{"formula": "amorphous B59H41 at 1.820 g/cm³", "xc": "r²SCAN+rVV10", "remark": "a learned potential made the glass; the glass is under strong stress", "Cahill-Watson-Pohl minimum thermal conductivity at T = 300 K [W/m-K]": 2.0, "high-T Cahill-Watson-Pohl minimum thermal conductivity [W/m-K]": 3.7, "longitudinal sound velocity v_l [km/s]": 10.5, "transverse sound velocity [km/s]": 5.97}
{"formula": "a-Zr0.9Ta0.1O2.05", "xc": "r²SCAN+rVV10", "remark": "a learned potential made the glass", "Cahill-Watson-Pohl minimum thermal conductivity at T = 300 K [W/m-K]": 1.0, "high-T Cahill-Watson-Pohl minimum thermal conductivity [W/m-K]": 1.2, "longitudinal sound velocity v_l [km/s]": 5.63, "transverse sound velocity [km/s]": 2.92}
{"formula": "a-Sr0.39Ta0.31Zr0.3O1.765", "xc": "r²SCAN+rVV10", "remark": "a learned potential made the glass", "Cahill-Watson-Pohl minimum thermal conductivity at T = 300 K [W/m-K]": 0.75, "high-T Cahill-Watson-Pohl minimum thermal conductivity [W/m-K]": 0.81, "longitudinal sound velocity v_l [km/s]": 4.36, "transverse sound velocity [km/s]": 2.25}
{"formula": "a-SiAlOxNy (Si:Al = 81:19, O:N = 50:50)", "xc": "r²SCAN+rVV10", "remark": "a learned potential made the glass", "Cahill-Watson-Pohl minimum thermal conductivity at T = 300 K [W/m-K]": 1.4, "high-T Cahill-Watson-Pohl minimum thermal conductivity [W/m-K]": 1.9, "longitudinal sound velocity v_l [km/s]": 8.38, "transverse sound velocity [km/s]": 4.88}
{"formula": "a-(TeO2)0.8(WO3)0.2", "xc": "r²SCAN+rVV10", "remark": "a learned potential made the glass", "Cahill-Watson-Pohl minimum thermal conductivity at T = 300 K [W/m-K]": 0.59, "high-T Cahill-Watson-Pohl minimum thermal conductivity [W/m-K]": 0.61, "longitudinal sound velocity v_l [km/s]": 3.18, "transverse sound velocity [km/s]": 1.79}
{"formula": "amorphous As14Te74Se12", "xc": "r²SCAN+rVV10", "remark": "a learned potential made the glass; its conductivities tend to be high", "Cahill-Watson-Pohl minimum thermal conductivity at T = 300 K [W/m-K]": 0.22, "high-T Cahill-Watson-Pohl minimum thermal conductivity [W/m-K]": 0.22, "longitudinal sound velocity v_l [km/s]": 2.08, "transverse sound velocity [km/s]": 1.10}
{"formula": "a-B24C61N15 (3.048 g/cc)", "xc": "r²SCAN+rVV10", "remark": "a learned potential made the glass; the glass is under strong stress", "Cahill-Watson-Pohl minimum thermal conductivity at T = 300 K [W/m-K]": 1.9, "high-T Cahill-Watson-Pohl minimum thermal conductivity [W/m-K]": 5.2, "longitudinal sound velocity v_l [km/s]": 14.9, "transverse sound velocity [km/s]": 9.00}
{"formula": "a-Al0.69La0.31O1.5", "xc": "r²SCAN+rVV10", "remark": "a learned potential made the glass", "Cahill-Watson-Pohl minimum thermal conductivity at T = 300 K [W/m-K]": 1.0, "high-T Cahill-Watson-Pohl minimum thermal conductivity [W/m-K]": 1.2, "longitudinal sound velocity v_l [km/s]": 5.77, "transverse sound velocity [km/s]": 3.11}